Simulation summary

N₂O₄ (P2₁/c) by r²SCAN+rVV10 → mass density 2.09 g/cm3, energy above the convex hull of competing phases -65 meV atom⁻¹, cohesive energy of the solid 3.70 eV/atom; vs measured: N2O4 (solid, Im-3): density 1.979 g/cm³ (78 K)
KBaBiO₄ (I4mm) by r²SCAN+rVV10 → mass density 6.30 g/cm3, energy above the convex hull of competing phases -22 meV atom⁻¹, cohesive energy of the solid 4.34 eV/atom
CaVO₂ (R3̄m) by r²SCAN+U → mass density 4.40 g/cm3, energy above the convex hull of competing phases 26 meV atom⁻¹
Li₃Nb₆O₁₁ (P3̄m1) by r²SCAN → mass density 5.38 g/cm3, energy above the convex hull of competing phases 121 meV atom⁻¹, cohesive energy of the solid 6.24 eV/atom, total DOS at the Fermi energy 0.04 per eV per atom
Pt₆CuSn (Fm3̄m) by r²SCAN → mass density 18.22 g/cm3, energy above the convex hull of competing phases 30 meV atom⁻¹, cohesive energy of the solid 5.39 eV/atom, total DOS at the Fermi energy 0.84 per eV per atom
ZrRu₃O₈ (Immm) by r²SCAN → mass density 6.47 g/cm3, energy above the convex hull of competing phases 86 meV atom⁻¹, cohesive energy of the solid 5.69 eV/atom, total DOS at the Fermi energy 0.23 per eV per atom
Tl₂Mn₃F₈ (C2/m) by r²SCAN+U → mass density 5.24 g/cm3, energy above the convex hull of competing phases 56 meV atom⁻¹
K₁₀O₃I₄ (I4/mmm) by r²SCAN → mass density 2.91 g/cm3, energy above the convex hull of competing phases 0 meV atom⁻¹, cohesive energy of the solid 2.75 eV/atom
KMo(AsO₄)₂ (C2/m) by r²SCAN+U → mass density 3.74 g/cm3
K₂Pb₂O₃ (I2₁3) by r²SCAN+rVV10 → mass density 6.18 g/cm3, energy above the convex hull of competing phases -55 meV atom⁻¹, cohesive energy of the solid 3.80 eV/atom; vs measured: density 5.98 g/cm³ (cubic)
Fe₄Ti₂O₉ (P1̄) by r²SCAN+U → mass density 4.90 g/cm3, energy above the convex hull of competing phases 18 meV atom⁻¹
SnGe₇ (P4̄3m) by r²SCAN → mass density 5.35 g/cm3, energy above the convex hull of competing phases 35 meV atom⁻¹, cohesive energy of the solid 3.77 eV/atom, total DOS at the Fermi energy 0.01 per eV per atom
Pb2Mg(BO3)2 (C2/m) by r²SCAN → mass density 7.09 g/cm3, energy above the convex hull of competing phases 30 meV atom⁻¹, cohesive energy of the solid 5.56 eV/atom
Mg2BiN (P63/mmc) by r²SCAN → mass density 6.43 g/cm3, energy above the convex hull of competing phases 33 meV atom⁻¹, cohesive energy of the solid 3.24 eV/atom, total DOS at the Fermi energy 0.09 per eV per atom
NbW₇ (Im3̄m) by r²SCAN → mass density 17.79 g/cm3, energy above the convex hull of competing phases 2 meV atom⁻¹, cohesive energy of the solid 7.81 eV/atom, total DOS at the Fermi energy 0.38 per eV per atom
Hg4Se3S (P3221) by r²SCAN+rVV10 → mass density 8.68 g/cm3, energy above the convex hull of competing phases 6 meV atom⁻¹, cohesive energy of the solid 2.01 eV/atom